α-cristobalite SiO2(101) with a single-silanol density of 4.9 nm⁻², band of the Si-H stretch of SiH3 bonded to O (the higher in wavenumber of 2 such; 2 modes per cell) at the reacting site before the step O-SiH3* + H2O → O-SiH2(OH)* + H2 (earlier: SiH3(NiPr2) binds at O-H and loses NiPr2 as HNiPr2), in-plane cell area of 1.6 nm² by rev-vdW-DF2 (remark: such values missed their lab check in r2SCAN+rVV10) => intensity-weighted band centre (harmonic) 2178 cm^-1
NH2/H-terminated AlN(10-10) (one NH2 on each surface Al, one H on each surface N), band of the Mo-Cl stretch of Cl bonded to Mo (one mode per cell) at the reacting site after the step N-H* + MoO2Cl2 → N-MoO2Cl* + HCl, in-plane cell area of 0.9 nm² by GGA-PBEsol (remark: the product may have lower forms; less sure, as it couples to atoms that were held) => harmonic wavenumber 312 cm^-1
gaseous IrS2⁻, singlet, anion of: iridium disulfide by ωB97X-D3(BJ) => harmonic vibrational frequency of mode 1 of 3 (ascending order) 74 cm^-1, harmonic vibrational frequency of mode 2 of 3 (ascending order) 534 cm^-1, harmonic vibrational frequency of mode 3 of 3 (ascending order) 547 cm^-1
otherwise H-covered Ge(110), band of the bend of GeH bonded to three Ge (2 modes per cell) at the reacting site before the step GeH4(g) → GeH3* + H* (at two bonded surface atoms (bare Ge and bare Ge)), 1.4 nm² cell by GGA-PBEsol => intensity-weighted band centre (harmonic) 545 cm^-1